LAK on r2SCAN geometries run on amorphous InGaZnO4 (a-InGaZnO4), Zn atom (neighbours O at 1.87, 1.99, 1.99 and 2.07 Å; nearest metal Ga at 2.93 Å; 2.57 Å from the defect) at interstitial H (charge 0; as H on metal; nearest metals Zn at 2.0 Å, Ga at 2.5 Å, Zn at 2.6 Å, Ga at 2.8 Å and Ga at 3.2 Å) (remark: a learned potential made the glass; the structure isn't a minimum in HSE06; the isotropic part lacks core polarization; this form is never the stable one in HSE06) finished: isotropic ⁶⁷Zn hyperfine coupling = -10.5 MHz, principal ⁶⁷Zn hyperfine value (smallest in size) = -10.1 MHz, principal ⁶⁷Zn hyperfine value (middle in size) = -10.5 MHz, principal ⁶⁷Zn hyperfine value (largest in size) = -11.0 MHz
r2SCAN run on amorphous Ga-Zn-O with Ga:Zn = 1:5, Zn atom (neighbours O at 1.83, 1.91 and 2.09 Å; nearest metal Ga at 2.79 Å; 1.91 Å from the defect) at an O vacancy (charge +1; the missing O was bonded to 1 Ga and 3 Zn; nearest metals Ga at 1.7 Å, Zn at 1.9 Å, Zn at 2.5 Å, Zn at 2.7 Å and Ga at 3.2 Å) (remark: not checked against measurements; a learned potential made the glass; the isotropic part lacks core polarization; this form is never the stable one in HSE06) finished: isotropic ⁶⁷Zn hyperfine coupling = 27.2 MHz, principal ⁶⁷Zn hyperfine value (smallest in size) = 17.5 MHz, principal ⁶⁷Zn hyperfine value (middle in size) = 24.8 MHz, principal ⁶⁷Zn hyperfine value (largest in size) = 39.3 MHz